Calculated properties

Task: estimate the HSEsol result for cubic ZrPbO3 (Pm-3m, cubic) (keeping the PbTiO3 lattice).
Answer: calculated Eg 3.35 eV

Task: estimate the PET-OMAD-S (machine-learned potential) result for CsKBrI (P4mm) (-1% biaxial strain in the (100) plane).
Answer: cell volume per atom 45.6 Å3/atom

Task: estimate the DFT-PBE result for rhombohedral TaBiBa2O6.
Answer: a-axis lattice constant 6.154 Å, lattice constant c 14.87 Å, theoretical density 7.771 g/cm^3, mean nearest-neighbour (NN) spacing 2.198 Å, shortest Ba–neighbor distance in the first coordination shell 2.756 Å and longest Ba bond length in the first coordination shell 2.756 Å

Q: What does PBE+U give for orthorhombic Mn3Ba2LiO6 (Fmmm, orthorhombic)?
A: The a-axis lattice constant is 8.344 Å, the b-axis length is 11.63 Å and the lattice constant c is 14.49 Å.

Task: estimate the PBE+D4 result for β-Sb2Te3.
Answer: formation energy from the elements -0.08 eV/atom
In experiments on Sb2Te3 (rhombohedral, R-3m), the formation enthalpy is -56.5 kJ/mol (298 K).

Q: What does DFT-PBEsol give for rhombohedral Ir3Hf2Li3B (R3m, rhombohedral)?
A: The cell volume per atom is 13.5 Å3/atom.

Task: estimate the DFT-PBE result for tetragonal VWO4 (I-4m2, tetragonal) (Imm2 starting structure).
Answer: theoretical density 6.778 g/cm^3, mean nearest-neighbour (NN) spacing 1.966 Å, a-axis lattice constant 3.912 Å, lattice constant c 9.565 Å and shortest W–X distance (X any atom) 1.947 Å

Q: What does DFT-PBE give for rhombohedral Si2CGe (R3m, rhombohedral)?
A: The cell volume per atom is 16.3 Å3/atom.

Task: estimate the PBE+D3 result for MgZnO2 (P3m1).
Answer: orientationally averaged effective hole mass (harmonic average) 1.061 m0

Q: What does DFT-PBE give for a sheet of WS2?
A: The ionization potential is 5.72 eV.

Q: What does LAK give for cubic perovskite PbCsBr3 (+1.5% (001) biaxial strain)?
A: The electron effective mass m* is 0.26 m0.

Q: What does PBEsol+D3(BJ) give for rhombohedral InSbTe3 (R3m, rhombohedral) (under uniaxial strain of +2% in the [11-20] direction) (remark: doubtful)?
A: The DOS within ~0.2 eV of EF is 0.166 states/eV per atom.

Q: What does PBE+D3(BJ) give for trigonal W4Se5Te3 (P3m1, trigonal)?
A: The cell volume per atom is 21.4 Å3/atom.

Task: estimate the DFT-PBEsol result for orthorhombic CrMgPBr (Pmm2, orthorhombic) (under +3% shear between [010] and [001]).
Answer: calculated Eg 0.00 eV

Q: What does RPBE give for orthorhombic Pd3Co5Si2Ge2 (Pmm2, orthorhombic) (at 4.5 GPa)?
A: The DOS within ~0.4 eV of EF is 0.763 states/eV per atom, the degree of spin polarisation around EF is -18.03 % and the largest on-site spin moment is 0.637 μB.

Task: estimate the DFT (r2SCAN) result for tetragonal SnZrBa2O6 (P4/mmm, tetragonal).
Answer: electron effective mass m* 0.40 m0